First-principles data

crystal & case & method & remark & shortest bond length Hf-O [Å] & longest bond length Hf-O [Å] & shortest bond length Hf-F [Å] & longest bond length Hf-F [Å] & bond length Hf-C (to the adsorbate) [Å] \\
\hline
fluorinated m-HfO$_2$(001) with 7.6 bridging F/nm² & surface Hf atom (bonded to 4 O and 2 F, and to C of the adsorbate; 1.0 Å below the adsorbate-free surface's top heavy atom) beside intact adsorbed C2H4, adsorbed at a surface density of 0.95 × 10¹⁴ per cm² & r²SCAN+rVV10 & one of several forms of this termination; the surface is metastable, as it has a lower form & 1.94 & 2.22 & 2.10 & 2.15 & 2.90 \\